DFT results

At the r2SCAN meta-GGA level, Cu5Pt6Si [Cmmm, No. 65] shows an atomic volume of 13.4 A^3/atom.
According to r2SCAN+rVV10, C10H12AgN5O3 [C2/c, No. 15] has an atomic volume of 9.9 A^3/atom.
According to r2SCAN+U, Ag2Cu3F10 [P1] has an atomic volume of 12.8 A^3/atom.
At the r2SCAN meta-GGA level, Fr2H6MnNa [P-3m1, No. 164] shows an atomic volume of 19.5 A^3/atom.
According to r2SCAN meta-GGA, AsKO4Yb [R-3, No. 148] has an atomic volume of 17.9 A^3/atom.
At the r2SCAN+rVV10 level, C16H14CaN2O4 [C2/c, No. 15] shows an atomic volume of 9.5 A^3/atom.
According to r2SCAN+rVV10, Cs2PuTe6U2 [C2/m, No. 12] has an atomic volume of 43.4 A^3/atom.
At the r2SCAN meta-GGA level, Mo2Nb3W2 [P-1, No. 2] shows an atomic volume of 16.6 A^3/atom.
According to r2SCAN meta-GGA, CuIn3Sc12 [P4/mmm, No. 123] has an atomic volume of 22.4 A^3/atom.
At the r2SCAN+rVV10 level, AuRb5Sb2 [R-3m, No. 166] shows an atomic volume of 39.8 A^3/atom.
At the r2SCAN meta-GGA level, N5O3Sc8 [R-3m, No. 166] shows an atomic volume of 11.2 A^3/atom.
At the r2SCAN meta-GGA level, Tc2TiV [Fm-3m, No. 225] shows an atomic volume of 14.1 A^3/atom.